Calculations on the band of the O-H stretch of hydrogen-bonded OH bonded to two Al (the lower in wavenumber of 2 such; one mode per cell) at the reacting site before the step O-SiMe3* + Al2Me6 → O-Al2Me5* + SiMe4 (earlier: SiMe3(NMe2) binds at O-H and loses NMe2 as HNMe2) on hydroxyl-terminated α-Al2O3(0001) (15.3 μ-OH/nm²) (computational cell 1.4 nm² in area) with r2SCAN+rVV10 (remark: such values missed their lab check in r2SCAN+rVV10) yield a harmonic wavenumber of 3595 cm-1 and a harmonic wavenumber with D in place of H of 2617 cm-1.